Computed values

rhombohedral Sc₂Mo₃O₁₂ [R3̄c, No. 167], H interstitial defect (Hᵢ) by r²SCAN, against HSE06's band edges -> defect's acceptor level, above the valence-band top 4.85 eV, formation energy of interstitial H⁺ at the valence-band top, from H2 gas -2.29 eV